DFT results

r2SCAN gives SrRu2Ga2C in P4/mmm a C11 of 331 GPa, a C12 of 116 GPa, a C13 of 57.9 GPa, a C33 of 184 GPa, a C44 of 81.1 GPa and a C66 of 128 GPa.
r2SCAN gives Ca3La3Ni4 in Amm2 a C11 of 60.3 GPa, a C12 of 32.2 GPa, a C13 of 34.0 GPa, a C22 of 68.4 GPa, a C23 of 25.8 GPa and a C33 of 51.1 GPa.
r2SCAN predicts that HfTaMn in Imma has a C11 of 249 GPa, a C12 of 77.0 GPa, a C13 of 60.6 GPa, a C22 of 253 GPa, a C23 of 114 GPa and a C33 of 181 GPa.
r2SCAN predicts that Nb4AuAl in Cmmm has a C44 of 66.0 GPa, a C55 of 58.4 GPa and a C66 of 73.9 GPa.
r2SCAN gives Mn2CrSe3S in Cm a C44 of 29.0 GPa, a C55 of 27.0 GPa, a C66 of 28.9 GPa, a C15 of -3.3 GPa, a C25 of -5.4 GPa and a C35 of -7.8 GPa.
r2SCAN+rVV10 gives ordered Sr3Sb1.5P0.5 in P2_1/c a C44 of 15.4 GPa, a C55 of 9.0 GPa, a C66 of 18.2 GPa, a C15 of -0.7 GPa, a C25 of -3.1 GPa and a C35 of 2.1 GPa.
r2SCAN gives BaCu2RhF8 in C2/m (remark: elastically unstable) a C46 of -7.0 GPa.
r2SCAN predicts that Au2PbP2 in Cmcm has a C11 of 128 GPa, a C12 of 41.8 GPa, a C13 of 42.8 GPa, a C22 of 211 GPa, a C23 of 70.5 GPa and a C33 of 213 GPa.